Calculated properties

BiZrCa (space group P4/nmm)
functional: r2SCAN+rVV10
N(E<sub>F</sub>) with SOC: 0.27 per eV per atom

AlGa<sub>4</sub>Au<sub>3</sub>Ba<sub>2</sub> (space group P-4m2)
functional: r²SCAN
N(E<sub>F</sub>) with SOC: 0.46 per eV per atom

IrRh<sub>2</sub>CoO<sub>8</sub> (space group P2/m)
functional: r2SCAN+U
N(E<sub>F</sub>) with SOC: 0.43 per eV per atom

IrMnKP<sub>2</sub> (space group I-4m2)
functional: r²SCAN
N(E<sub>F</sub>) with SOC: 0.28 per eV per atom
cohesion energy calculated with SO coupling: 4.11 eV/atom

PbInSr<sub>2</sub>P (space group P2<sub>1</sub>/m)
functional: r2SCAN+rVV10
N(E<sub>F</sub>) with SOC: 0.04 per eV per atom

In<sub>2</sub>PtZr<sub>6</sub> (space group P-62m)
functional: r²SCAN
N(E<sub>F</sub>) with SOC: 0.86 per eV per atom

V<sub>3</sub>Te<sub>2</sub>Se<sub>4</sub> (space group P3m1)
functional: r2SCAN+rVV10
N(E<sub>F</sub>) with SOC: 0.12 per eV per atom

RaCrN3 (space group P21/m)
functional: r²SCAN
N(E<sub>F</sub>) with SOC: 0.11 per eV per atom

AuSc<sub>6</sub>As<sub>2</sub>Se<sub>3</sub> (space group C2/m)
functional: r²SCAN
N(E<sub>F</sub>) with SOC: 0.41 per eV per atom

Sn<sub>4</sub>Rh<sub>6</sub>B (space group P6<sub>3</sub>/mmc)
functional: r²SCAN
N(E<sub>F</sub>) with SOC: 0.22 per eV per atom

Sr6Au2In (space group Immm)
functional: r²SCAN
N(E<sub>F</sub>) with SOC: 0.77 per eV per atom

Sc6SnGe2Se3 (space group C2/m)
functional: r²SCAN
N(E<sub>F</sub>) with SOC: 0.21 per eV per atom